Calculated properties

C14H8ClCrHgNO3 (P21)
functional: r²SCAN+rVV10
Vzz at the N nucleus: -8.64 ×10²¹ V/m²
N quadrupolar asymmetry parameter ηQ: 0.22
unsigned quadrupole coupling constant (QCC) of N: 4.27 MHz
max. NQR freq. (N): 3.44 MHz
Vzz at the Cr nucleus: 3.54 ×10²¹ V/m²
Cr quadrupolar asymmetry parameter ηQ: 0.05

Al₂Zn₇Sc₃ (#166)
functional: DFT (r2SCAN)
Vzz at the Al nucleus: -0.95 ×10²¹ V/m²
Al quadrupolar asymmetry parameter ηQ: 0.03
unsigned quadrupole coupling constant (QCC) of Al: 3.38 MHz
max. NQR freq. (Al): 1.01 MHz

RuYSb (#62)
functional: DFT (r2SCAN)
Vzz at the Y nucleus: -5.31 ×10²¹ V/m²
Y quadrupolar asymmetry parameter ηQ: 0.48
Vzz at the Ru nucleus: 7.37 ×10²¹ V/m²
Ru quadrupolar asymmetry parameter ηQ: 0.84
unsigned quadrupole coupling constant (QCC) of Ru: 81.9 MHz
max. NQR freq. (Ru): 22.3 MHz

Ga₃AgPd₅ (#193)
functional: DFT (r2SCAN)
Vzz at the Ag nucleus: -3.91 ×10²¹ V/m²
Ag quadrupolar asymmetry parameter ηQ: 0.00
Vzz at the Ga nucleus: 7.13 ×10²¹ V/m²
Ga quadrupolar asymmetry parameter ηQ: 0.22
unsigned quadrupole coupling constant (QCC) of Ga: 29.5 MHz
max. NQR freq. (Ga): 14.9 MHz

Pd₃NiLa₂As₄ (#115)
functional: DFT (r2SCAN)
Vzz at the La nucleus: 0.39 ×10²¹ V/m²
La quadrupolar asymmetry parameter ηQ: 0.19
unsigned quadrupole coupling constant (QCC) of La: 1.96 MHz
max. NQR freq. (La): 0.417 MHz
Vzz at the Ni nucleus: 0.52 ×10²¹ V/m²
Ni quadrupolar asymmetry parameter ηQ: 0.00

Ga₂Li₂KGe₂ (#166)
functional: DFT (r2SCAN)
Vzz at the K nucleus: -0.64 ×10²¹ V/m²
K quadrupolar asymmetry parameter ηQ: 0.00
unsigned quadrupole coupling constant (QCC) of K: 0.927 MHz
max. NQR freq. (K): 0.464 MHz
Vzz at the Li nucleus: -0.04 ×10²¹ V/m²
Vzz at the Ga nucleus: 6.52 ×10²¹ V/m²

TaBaTlS₄ (#11)
functional: r²SCAN+rVV10
Vzz at the Ta nucleus: -9.52 ×10²¹ V/m²
Ta quadrupolar asymmetry parameter ηQ: 0.47
unsigned quadrupole coupling constant (QCC) of Ta: 730 MHz
max. NQR freq. (Ta): 153 MHz

C₂₀H₂₀Cl₂MnN₄O₂ (#2)
functional: r²SCAN+rVV10
Vzz at the Mn nucleus: -4.08 ×10²¹ V/m²
Mn quadrupolar asymmetry parameter ηQ: 0.33
unsigned quadrupole coupling constant (QCC) of Mn: 32.5 MHz
max. NQR freq. (Mn): 9.56 MHz
Vzz at the O nucleus: -14.1 ×10²¹ V/m²
O quadrupolar asymmetry parameter ηQ: 0.67

ZnCo₂Ti (#123)
functional: DFT (r2SCAN)
Vzz at the Ti nucleus: 2.08 ×10²¹ V/m²
Ti quadrupolar asymmetry parameter ηQ: 0.00
unsigned quadrupole coupling constant (QCC) of Ti: 12.4 MHz
max. NQR freq. (Ti): 2.66 MHz
Vzz at the Co nucleus: -2.01 ×10²¹ V/m²
Co quadrupolar asymmetry parameter ηQ: 0.00

Cs5RbAu6 (Immm)
functional: DFT (r2SCAN)
Vzz at the Rb nucleus: 0.32 ×10²¹ V/m²
Rb quadrupolar asymmetry parameter ηQ: 0.07
unsigned quadrupole coupling constant (QCC) of Rb: 1.04 MHz
max. NQR freq. (Rb): 0.522 MHz

PuYNBr₃ (#12)
functional: r²SCAN+rVV10
Vzz at the Y nucleus: 10.3 ×10²¹ V/m²
Y quadrupolar asymmetry parameter ηQ: 0.47
Vzz at the N nucleus: 1.15 ×10²¹ V/m²
N quadrupolar asymmetry parameter ηQ: 0.44
unsigned quadrupole coupling constant (QCC) of N: 0.571 MHz
max. NQR freq. (N): 0.491 MHz

Bi₂Sr₆PN (#14)
functional: r²SCAN+rVV10
Vzz at the N nucleus: -0.27 ×10²¹ V/m²
N quadrupolar asymmetry parameter ηQ: 0.88
unsigned quadrupole coupling constant (QCC) of N: 0.133 MHz
max. NQR freq. (N): 0.128 MHz

Ca2NiPt2 (Immm)
functional: DFT (r2SCAN)
Vzz at the Ca nucleus: -2.70 ×10²¹ V/m²
Ca quadrupolar asymmetry parameter ηQ: 0.64
unsigned quadrupole coupling constant (QCC) of Ca: 2.67 MHz
max. NQR freq. (Ca): 0.546 MHz
Vzz at the Ni nucleus: 2.32 ×10²¹ V/m²
Ni quadrupolar asymmetry parameter ηQ: 0.50

Zr2FeCu (P4/mmm)
functional: DFT (r2SCAN)
Vzz at the Cu nucleus: -0.16 ×10²¹ V/m²
Cu quadrupolar asymmetry parameter ηQ: 0.00
unsigned quadrupole coupling constant (QCC) of Cu: 0.836 MHz
max. NQR freq. (Cu): 0.418 MHz

GaRh₄Sc₅ (#123)
functional: DFT (r2SCAN)
Vzz at the Ga nucleus: -0.62 ×10²¹ V/m²
Ga quadrupolar asymmetry parameter ηQ: 0.00
unsigned quadrupole coupling constant (QCC) of Ga: 2.58 MHz
max. NQR freq. (Ga): 1.29 MHz

NbV2Pd9 (P4/mmm)
functional: DFT (r2SCAN)
Vzz at the Nb nucleus: -0.85 ×10²¹ V/m²
Nb quadrupolar asymmetry parameter ηQ: 0.00
unsigned quadrupole coupling constant (QCC) of Nb: 6.58 MHz
max. NQR freq. (Nb): 1.10 MHz
Vzz at the V nucleus: 2.11 ×10²¹ V/m²
V quadrupolar asymmetry parameter ηQ: 0.00